Relaxed structures from a DFT study of one Sc atom on free-standing graphene with a divacancy rebuilt as three pentagons and three heptagons

They can include metastable forms and reference structures, such as a clean host or a free molecule. Learned potentials proposed many of the starting structures, and made any amorphous part.

A slab (C70Sc, net moment 1 μB), relaxed in r2SCAN+rVV10:
71
Lattice="14.7285 0 0 -7.3642 12.7552 0 0 0 14" pbc="T T F"
C 1.496 0.021 6.217
C 14.716 0.019 6.22
C 8.484 9.376 6.232
C 7.174 10.049 6.203
C -5 10.095 6.233
C 6.595 11.469 6.216
C -4.927 11.566 6.2
C 3.764 0.706 6.268
C 6.218 0.712 6.29
C 8.706 0.712 6.297
C 11.249 0.721 6.3
C 2.447 1.221 6.269
C -0.754 1.304 6.305
C 4.978 1.414 6.288
C 7.451 1.416 6.297
C 9.953 1.418 6.302
C 12.47 1.501 6.311
C -0.173 2.705 6.311
C 2.367 2.66 6.288
C 4.91 2.811 6.295
C 7.392 2.835 6.301
C 9.846 2.846 6.309
C 12.248 2.903 6.32
C 1.114 3.372 6.3
C 3.62 3.432 6.293
C 6.142 3.531 6.299
C -1.276 3.598 6.32
C 8.608 3.554 6.306
C 11.03 3.597 6.317
C 1.158 4.843 6.303
C 3.626 4.864 6.296
C 6.123 4.943 6.298
C -1.268 5 6.318
C 8.582 4.983 6.305
C 11.012 5.025 6.317
C -0.026 5.65 6.309
C 2.393 5.57 6.298
C 4.862 5.601 6.295
C -2.495 5.73 6.317
C 7.349 5.677 6.298
C 9.782 5.74 6.309
C 2.41 7.009 6.298
C 4.861 7.021 6.289
C -0.019 7.076 6.306
C 7.339 7.102 6.288
C -2.499 7.153 6.309
C 9.761 7.179 6.302
C 3.637 7.725 6.292
C -1.244 7.814 6.305
C 1.211 7.77 6.301
C 6.088 7.752 6.279
C -3.735 7.891 6.302
C 8.522 7.895 6.29
C 6.065 9.147 6.257
C -1.228 9.228 6.297
C 1.233 9.201 6.298
C 3.649 9.15 6.289
C -3.736 9.321 6.29
C 4.869 9.847 6.27
C -2.458 9.949 6.287
C 0.021 9.923 6.297
C 2.473 9.907 6.295
C 5.081 11.246 6.27
C 0.081 11.345 6.294
C 2.58 11.336 6.293
C -2.395 11.358 6.277
C 1.337 12.046 6.295
C 3.876 12.034 6.287
C -3.592 12.075 6.254
C -1.149 12.055 6.288
Sc -6.482 11.229 7.8

A slab (C70Sc, net moment 1 μB), relaxed in r2SCAN+rVV10:
71
Lattice="14.7285 0 0 -7.3642 12.7552 0 0 0 14" pbc="T T F"
C -0.001 0 5.948
C 1.476 0 6.225
C 11.234 0.72 6.239
C 2.434 1.221 6.242
C 13.988 1.279 6.226
C 9.944 1.417 6.249
C 12.454 1.498 6.24
C -0.161 2.719 6.239
C 2.37 2.665 6.24
C 1.121 3.385 6.239
C 9.785 5.737 6.249
C -2.499 7.149 6.247
C 9.766 7.177 6.241
C -3.736 7.886 6.239
C 8.528 7.905 6.244
C -3.747 9.322 6.238
C 8.486 9.37 6.233
C 7.202 10.037 6.245
C -4.995 10.09 6.229
C -4.931 11.535 6.237
C 6.624 11.475 6.229
C 3.87 12.035 6.245
C 3.744 0.699 6.265
C 6.207 0.707 6.269
C 8.695 0.709 6.254
C 4.96 1.408 6.27
C 7.439 1.412 6.261
C 4.904 2.807 6.262
C 7.385 2.833 6.259
C 9.845 2.845 6.254
C 12.25 2.894 6.258
C 3.618 3.434 6.254
C 6.139 3.528 6.262
C -1.268 3.593 6.257
C 8.603 3.553 6.255
C 11.028 3.593 6.259
C 1.164 4.851 6.252
C 3.629 4.87 6.262
C 6.124 4.943 6.264
C -1.262 5.001 6.259
C 8.581 4.979 6.253
C 11.012 5.023 6.255
C 2.401 5.579 6.262
C 4.866 5.606 6.271
C -2.493 5.73 6.254
C -0.023 5.652 6.256
C 7.349 5.675 6.259
C 2.421 7.018 6.274
C 4.872 7.026 6.284
C -0.016 7.081 6.259
C 7.341 7.104 6.261
C 3.647 7.733 6.287
C -1.24 7.813 6.252
C 1.216 7.776 6.268
C 6.102 7.754 6.281
C -1.226 9.228 6.255
C 1.238 9.203 6.269
C 3.663 9.162 6.289
C 6.096 9.163 6.279
C -2.461 9.949 6.251
C 0.02 9.922 6.262
C 2.48 9.911 6.274
C 4.885 9.862 6.283
C -2.404 11.348 6.265
C 0.074 11.344 6.263
C 2.58 11.339 6.259
C 5.09 11.257 6.252
C -1.158 12.049 6.268
C 1.331 12.047 6.258
C -3.621 12.056 6.262
Sc 7.361 12.751 8.052

A slab (C70Sc, net moment 1 μB), relaxed in r2SCAN+rVV10:
71
Lattice="14.7285 0 0 -7.3642 12.7552 0 0 0 14" pbc="T T F"
C 0.021 0 6.22
C 11.241 0.719 6.233
C -0.732 1.307 6.217
C 12.479 1.517 6.199
C 5.114 11.238 6.203
C 6.633 11.448 6.216
C 3.876 12.037 6.233
C 1.504 0 6.306
C 3.752 0.695 6.324
C 6.208 0.705 6.321
C 8.699 0.712 6.304
C 2.427 1.204 6.313
C 4.962 1.403 6.321
C 7.442 1.413 6.312
C 9.938 1.427 6.291
C -0.168 2.731 6.269
C 2.361 2.652 6.301
C 4.904 2.804 6.312
C 7.387 2.831 6.307
C 9.843 2.847 6.287
C 12.251 2.928 6.253
C 1.118 3.381 6.288
C 3.614 3.425 6.304
C 6.135 3.523 6.308
C -1.273 3.614 6.266
C 8.604 3.551 6.298
C 11.032 3.606 6.276
C 1.161 4.852 6.293
C 3.626 4.859 6.299
C 6.122 4.935 6.302
C -1.266 5.019 6.287
C 8.581 4.981 6.297
C 11.012 5.033 6.287
C 2.397 5.574 6.296
C 4.863 5.593 6.299
C -2.495 5.742 6.289
C -0.023 5.659 6.294
C 7.349 5.67 6.299
C 9.782 5.743 6.293
C 2.418 7.012 6.296
C 4.869 7.014 6.292
C -0.015 7.086 6.299
C 7.341 7.096 6.295
C -2.501 7.163 6.297
C 9.761 7.182 6.295
C 3.648 7.722 6.29
C 6.098 7.737 6.29
C -1.242 7.82 6.301
C 1.217 7.775 6.298
C -3.739 7.897 6.297
C 8.525 7.904 6.292
C 3.668 9.15 6.28
C 6.091 9.141 6.27
C -1.228 9.233 6.308
C 1.24 9.204 6.299
C -3.75 9.33 6.303
C 8.482 9.375 6.288
C 4.887 9.827 6.257
C 0.023 9.925 6.308
C 2.479 9.908 6.29
C -2.46 9.952 6.312
C 7.197 10.025 6.27
C -5.003 10.104 6.301
C 0.078 11.343 6.312
C 2.574 11.329 6.292
C -2.402 11.352 6.321
C -4.937 11.551 6.313
C 1.335 12.044 6.305
C -3.612 12.06 6.323
C -1.156 12.05 6.321
Sc 12.966 0.002 7.801
